DFT results

At the PBEsol level, MgGaAlSe2STe (space group P1) shows a CBM effective mass of 0.22 m0.

According to HSE06, La2Si2O7 (space group Fd-3m) has a theoretical direct band gap of 5.781 eV.